First-principles data

sodium mercury chloride NaHg2Cl5 (P1) / r2SCAN+rVV10 / computed smallest direct gap including spin–orbit coupling (SOC): 3.22 eV
TlNF (P21/c) / r2SCAN+rVV10 / computed smallest direct gap including spin–orbit coupling (SOC): 3.58 eV
MgSnTeO6 (P-31c) / r2SCAN / computed smallest direct gap including spin–orbit coupling (SOC): 3.04 eV
Rb2SbF5 (Cmcm) / r2SCAN / computed smallest direct gap including spin–orbit coupling (SOC): 5.41 eV
rubidium mercury platinum bromide Rb2Hg2PtBr8 (C2/m) / r2SCAN+rVV10 / computed smallest direct gap including spin–orbit coupling (SOC): 1.68 eV
K3La2ScTe6 (C2/m) / r2SCAN+rVV10 / computed smallest direct gap including spin–orbit coupling (SOC): 1.87 eV
C7H7NO5U (P-1) / r2SCAN+rVV10 / computed smallest direct gap including spin–orbit coupling (SOC): 2.00 eV
mercury beryllium selenide HgBeSe2 (P-4m2) / r2SCAN / computed smallest direct gap including spin–orbit coupling (SOC): 0.88 eV